Computed values

* eta6-Cu₅Sn₄: RPBE (remark: −2.61 eV and −2.78 eV on other faces) RPBE ΔΔE_ads (O − OOH) -2.94 eV